{"compound": "dissociative electron ionisation of an isolated MoO2Cl2(AsH3) molecule giving neutral MoO2Cl(AsH3), Cl⁺ and 2 outgoing electrons", "method": "ωB97M-V//ωB97X-D3(BJ)", "remark": "not checked against measurements", "thermochemical threshold at 0 K [eV]": 16.24}